Simulation summary

formula & symmetry & case & functional & remark & substitutional energy [eV] \\
\hline
In$_{4}$Se$_{3}$S & R3m, No. 160 & Sn$_{\mathrm{In}}$ (site 1 of 4), 1/16 substitution & PET-OMat-S+D3(BJ) (machine-learned potential) & - & 0.7 \\
TiNbSi & P31m & Mg substituting for Ti, 1 in 9 & rev-vdW-DF2 & doubtful: it includes the strain energy of another functional's geometry & 0.9 \\
ScPt$_{2}$Sn & P6$_{3}$/mmc, No. 194 & Zn$_{\mathrm{Sn}}$, 1/8 substitution & PET-OMAD-S (machine-learned potential) & - & 0.4 \\
CaNi2P2O8 & R-3 & Sr substituting for Ca, 1 in 4 & r2SCAN & - & -0.7 \\
Cd$_{8}$S$_{5}$SeTe$_{2}$ & Pmm2, No. 25 & Mn$_{\mathrm{Cd}}$ (site 1 of 6), 1/16 substitution & r2SCAN+rVV10 & doubtful: it includes the strain energy of another functional's geometry & -0.4 \\
Sn$_{5}$Ge$_{7}$ & P2, No. 3 & Si$_{\mathrm{Ge}}$ (site 4 of 4), 1/14 substitution & r2SCAN & - & 0.2 \\
KFeTi$_{2}$O$_{6}$ & C2/c, No. 15 & S$_{\mathrm{O}}$ (site 3 of 3), 1/24 substitution & HSE06 & not the ground state & 2.9 \\
Heusler NbRu$_{2}$Al & - & Mg$_{\mathrm{Al}}$, 1/8 substitution & r2SCAN+rVV10 & - & 1.7 \\
TaMo$_{4}$S$_{6}$Se$_{4}$ & Cm, No. 8 & Bi$_{\mathrm{Se}}$ (site 2 of 4), 1/8 substitution & rev-vdW-DF2 & doubtful: it includes the strain energy of another functional's geometry & 2.1 \\
In$_{3}$Sn$_{3}$Se$_{8}$ & R$\bar{3}$m, No. 166 & Te$_{\mathrm{Se}}$ (next to 1 In and 3 Sn), 1/16 substitution & HSE06 & - & 0.4 \\
PdSnSe$_{3}$ & C2/m, No. 12 & Al$_{\mathrm{Pd}}$, 1/6 substitution & PBEsol & doubtful: it includes the strain energy of another functional's geometry & -0.3 \\
AuI & Cmme, No. 67 & Te$_{\mathrm{I}}$, 1/16 substitution & r2SCAN+D3(BJ) & - & 1.1 \\